When monoclinic ordered In0.5GaAl0.5O3 (Cm, no. 8) (+2% uniaxial deformation along [010]) is calculated with r2SCAN meta-GGA (remark: doubtful), the hole mass (harmonic mean over directions) is 2.949 m_e.
When trigonal ordered Mg0.5Cd0.5S0.5Se0.5 (P3m1, no. 156) is calculated with GGA-PBE, the formation energy is -1.0 eV per atom.
We ran HSE06 hybrid DFT on orthorhombic Sc2YN3 (Cmcm, no. 63) (-2.25% uniaxial deformation along [010]) and found that its calculated band gap is 1.5 eV.
We ran HSE06 hybrid DFT on Cs2ClBr (P4/mmm) (+3.6% biaxial strain in the (001) plane) and found that its calculated band gap is 5.7 eV.
We ran r2SCAN meta-GGA on orthorhombic Ti4CN3 (Cmmm, no. 65) (+3.6% uniaxial deformation along [001]) and found that its density of states within about 0.2 eV of the Fermi level is 0.381 states/eV per atom.
When rhombohedral Pb2Ni3S2 (R-3m, no. 166) (biaxially strained by +3% in the (0001) plane, cell otherwise fixed) is calculated with DFT-LDA, the energy relative to the unstrained cell is 17.30 meV/atom and the mean in-plane stress, positive in tension is 5.032 GPa.
When orthorhombic ordered Na0.5Li0.5C (Imm2, no. 44) (biaxially strained by +1% in the (010) plane) is calculated with GGA-PBE, the energy relative to the unstrained cell is 0.057 meV/atom and the mean in-plane stress, positive in tension is 0.471 GPa.
We ran GGA-PBE on monoclinic ordered Ba1.5Sr0.5OI2 (Cm, no. 8) ([010] axis strained by -3.6%, remaining dimensions unchanged) and found that its mean distance to the nearest neighbour is 2.878 Å, its shortest distance from O to its first shell of neighbours is 2.374 Å and its longest distance from O to its first shell of neighbours is 2.534 Å.